{"compound": "a free-standing (011) film of 12 cation layers cut from polar orthorhombic (Pca21) Hf0.5Zr0.5O2", "system": "polar axis c, Hf and Zr in alternate planes, with 3 H2O taken up on each face and 1 × (H⁺ taken off on the positive face and H⁺ added on the negative face) per 37 Å² cell", "method": "r²SCAN+rVV10", "remark": "not checked against measurements", "average metal–oxygen bond distance for O bonded to 2 cations at the positively poled surface [Å]": 2.01, "average net atomic charge (Bader) of oxygen with 2 cation neighbors at the polarization's positive face [e]": -1.28}